Calculated properties

compound	space group	system	functional	result
Al3Pt2Sr2	C2/m, #12	-	r2SCAN	atomic volume 22.2 Å3/atom
Cs2PoAt6	Fm-3m, #225	-	PBEsol	theoretical max. energy gap near EF 0.625 eV; theoretical E_gap (HOMO-LUMO) 0.625 eV
In3Cu2Ni2	Fmm2, #42	-	r2SCAN	atomic volume 15.1 Å3/atom
TeSe2	-	sheet	r2SCAN	unit-cell edge length a 3.954 Å; vertical height h between the lowest and highest atoms 3.305 Å